Calculated properties

Within r2SCAN, sodium strontium oxide (Na<sub>3</sub>SrO) (P4/nmm, #129) is found to have a compression modulus of 16 GPa.

barium yttrium manganese oxide (BaYMn<sub>2</sub>O<sub>5</sub>) (P4/nmm, #129) was studied in r2SCAN+U, where its compression modulus equals 136 GPa.

Zr<sub>5</sub>Al<sub>2</sub>SiN (Cc, #9) was studied in r2SCAN, where its compression modulus equals 134 GPa.

BaW<sub>6</sub>Br<sub>11</sub>Cl<sub>3</sub> (R3, #146) was studied in r2SCAN, where its compression modulus equals 8 GPa.

Within r2SCAN, HfTaAu (P4/nmm) is found to have a compression modulus of 167 GPa.

half-Heusler MnPtSn (F-43m) was studied in r2SCAN, where its compression modulus equals 115 GPa.

Li<sub>3</sub>BO (R-3m, #166) was studied in r2SCAN, where its compression modulus equals 48 GPa.

Within PBEsol, Sc<sub>4</sub>As<sub>3</sub>Te (R-3m, #166) is found to have a compression modulus of 87 GPa.